Simulation summary

Crystal	Case	Theory	Remark	Mean adsorption energy per F atom (F taken from gaseous HF minus ½ H2, negative if exothermic) [eV]
layer of F atoms adsorbed on the Ru(10-10) surface	F at a coverage of 10.1 × 10¹⁸ atoms m⁻²	RPBE on rescaled rev-vdW-DF2 geometries	the same calculation in rev-vdW-DF2 missed its lab check on pure metals	-0.09
layer of F atoms adsorbed on the Mo(111) surface	F at a coverage of 9.7 × 10¹⁸ atoms m⁻²	r²SCAN+rVV10 on rescaled rev-vdW-DF2 geometries	the same calculation in rev-vdW-DF2 missed its lab check on pure metals	-1.55